gaseous Ru(cod), name: (1,5-cyclooctadiene)ruthenium by ωB97M-V without VV10//ωB97X-D3(BJ) (remark: not checked against measurements) → static electronic polarizability (αxx + αyy + αzz)/3 18.4 Å³
gaseous Ti(OMe)4, name: tetramethoxotitanium by ωB97M-V without VV10//ωB97X-D3(BJ) (remark: not checked against measurements) → static electronic polarizability (αxx + αyy + αzz)/3 16.4 Å³
gaseous TaH5, name: tantalum pentahydride by ωB97M-V without VV10//ωB97X-D3(BJ) (remark: not checked against measurements) → static electronic polarizability (αxx + αyy + αzz)/3 7.36 Å³
gaseous FeI(CO), name: carbonyliodoiron by ωB97M-V without VV10//ωB97X-D3(BJ) (remark: not checked against measurements) → static electronic polarizability (αxx + αyy + αzz)/3 13.3 Å³
gaseous MoCpCl2, name: dichloro(cyclopentadienyl)molybdenum by ωB97M-V without VV10//ωB97X-D3(BJ) (remark: not checked against measurements) → static electronic polarizability (αxx + αyy + αzz)/3 17.7 Å³
gaseous BiPh2, name: diphenylbismuth by ωB97M-V without VV10//ωB97X-D3(BJ) (remark: not checked against measurements) → static electronic polarizability (αxx + αyy + αzz)/3 28.8 Å³
gaseous [CuI]2, name: copper monoiodide dimer by ωB97M-V without VV10//ωB97X-D3(BJ) (remark: not checked against measurements) → static electronic polarizability (αxx + αyy + αzz)/3 16.4 Å³
gaseous TaF3(NH2), name: amidotrifluorotantalum by ωB97M-V without VV10//ωB97X-D3(BJ) (remark: not checked against measurements) → static electronic polarizability (αxx + αyy + αzz)/3 7.54 Å³
gaseous ZrOBr2, name: dibromooxozirconium by ωB97M-V without VV10//ωB97X-D3(BJ) (remark: not checked against measurements) → static electronic polarizability (αxx + αyy + αzz)/3 12.4 Å³
gaseous Zn(OH)2, name: dihydroxozinc by ωB97M-V without VV10//ωB97X-D3(BJ) (remark: not checked against measurements) → static electronic polarizability (αxx + αyy + αzz)/3 4.77 Å³
gaseous InH2(SiMe3), name: dihydrido(trimethylsilyl)indium by ωB97M-V without VV10//ωB97X-D3(BJ) (remark: not checked against measurements) → static electronic polarizability (αxx + αyy + αzz)/3 16.3 Å³
gaseous MoHF3, name: trifluorohydridomolybdenum by ωB97M-V without VV10//ωB97X-D3(BJ) (remark: not checked against measurements) → static electronic polarizability (αxx + αyy + αzz)/3 5.77 Å³
gaseous CdBr, name: cadmium monobromide by ωB97M-V without VV10//ωB97X-D3(BJ) (remark: not checked against measurements) → static electronic polarizability (αxx + αyy + αzz)/3 9.93 Å³
gaseous SiMe(NH2)2, name: diamido(methyl)silicon by ωB97M-V without VV10//ωB97X-D3(BJ) (remark: not checked against measurements) → static electronic polarizability (αxx + αyy + αzz)/3 9.93 Å³
gaseous HfOF, name: fluorooxohafnium by ωB97M-V without VV10//ωB97X-D3(BJ) (remark: not checked against measurements) → static electronic polarizability (αxx + αyy + αzz)/3 10.4 Å³
gaseous Mo(C6H6)(CO)3, name: (benzene)tricarbonylmolybdenum by ωB97M-V without VV10//ωB97X-D3(BJ) (remark: not checked against measurements) → static electronic polarizability (αxx + αyy + αzz)/3 22.5 Å³
gaseous BMeEt, name: ethyl(methyl)boron by ωB97M-V without VV10//ωB97X-D3(BJ) (remark: not checked against measurements) → static electronic polarizability (αxx + αyy + αzz)/3 8.94 Å³
gaseous SeOF3, name: trifluorooxoselenium by ωB97M-V without VV10//ωB97X-D3(BJ) (remark: not checked against measurements) → static electronic polarizability (αxx + αyy + αzz)/3 5.71 Å³
gaseous BBr2I, name: dibromoiodoborane by ωB97M-V without VV10//ωB97X-D3(BJ) (remark: not checked against measurements) → static electronic polarizability (αxx + αyy + αzz)/3 13.6 Å³
gaseous Te(OH)(OEt), name: ethoxo(hydroxo)tellurium by ωB97M-V without VV10//ωB97X-D3(BJ) (remark: not checked against measurements) → static electronic polarizability (αxx + αyy + αzz)/3 11.0 Å³
gaseous Ti(MeCp)Br3, name: tribromo(methylcyclopentadienyl)titanium by ωB97M-V without VV10//ωB97X-D3(BJ) (remark: not checked against measurements) → static electronic polarizability (αxx + αyy + αzz)/3 24.6 Å³
gaseous SiOCl(OH), name: chloro(hydroxo)oxosilicon by ωB97M-V without VV10//ωB97X-D3(BJ) (remark: not checked against measurements) → static electronic polarizability (αxx + αyy + αzz)/3 6.52 Å³
gaseous GaMePh, name: methyl(phenyl)gallium by ωB97M-V without VV10//ωB97X-D3(BJ) (remark: not checked against measurements) → static electronic polarizability (αxx + αyy + αzz)/3 18.2 Å³
gaseous TiCl4(PH3), name: tetrachloro(phosphine)titanium by ωB97M-V without VV10//ωB97X-D3(BJ) (remark: not checked against measurements) → static electronic polarizability (αxx + αyy + αzz)/3 18.8 Å³
gaseous AlFI2, name: fluorodiiodoaluminium by ωB97M-V without VV10//ωB97X-D3(BJ) (remark: not checked against measurements) → static electronic polarizability (αxx + αyy + αzz)/3 13.7 Å³
gaseous InMe2(hfac), name: (hexafluoroacetylacetonato)dimethylindium by ωB97M-V without VV10//ωB97X-D3(BJ) (remark: not checked against measurements) → static electronic polarizability (αxx + αyy + αzz)/3 19.9 Å³
gaseous Cu(hfac), name: (hexafluoroacetylacetonato)copper by ωB97M-V without VV10//ωB97X-D3(BJ) (remark: not checked against measurements) → static electronic polarizability (αxx + αyy + αzz)/3 14.0 Å³
gaseous GaMe(OiPr), name: isopropoxo(methyl)gallium by ωB97M-V without VV10//ωB97X-D3(BJ) (remark: not checked against measurements) → static electronic polarizability (αxx + αyy + αzz)/3 13.8 Å³
gaseous Ta(O)H, name: hydridooxotantalum by ωB97M-V without VV10//ωB97X-D3(BJ) (remark: not checked against measurements; a ground state's spin is unsure) → static electronic polarizability (αxx + αyy + αzz)/3 9.81 Å³
gaseous IrHF, name: fluorohydridoiridium by ωB97M-V without VV10//ωB97X-D3(BJ) (remark: not checked against measurements; a ground state's spin is unsure) → static electronic polarizability (αxx + αyy + αzz)/3 5.71 Å³
gaseous Ni(CO)2, name: dicarbonylnickel by ωB97M-V without VV10//ωB97X-D3(BJ) (remark: not checked against measurements) → static electronic polarizability (αxx + αyy + αzz)/3 9.26 Å³
gaseous HfCl4(NH3), name: amminetetrachlorohafnium by ωB97M-V without VV10//ωB97X-D3(BJ) (remark: not checked against measurements) → static electronic polarizability (αxx + αyy + αzz)/3 15.9 Å³